Computed values

Crystal  Symmetry  Method  Remark  Mixing energy relative to NbTi3O8 and NbTa3O8 in the C2/m structure [meV atom⁻¹]
NbTaTi2O8  C2/m  DFT-PBEsol  doubtful: the cell and its end members may not have kept one structure  -20.30